Mo (molybdenum) (space group No. 229), Si-F pair (Si on Mo's site and F off-centre on a vacant Mo site), cell with 108 lattice sites, actual separation 4.64 Å, nominal site separation 4.46 Å, 1 bridging host atom, F 5-fold coordinated to Mo by r2SCAN meta-GGA -> shortest F-Mo distance 2.19 Å, displacement of F off the lattice site 1.04 Å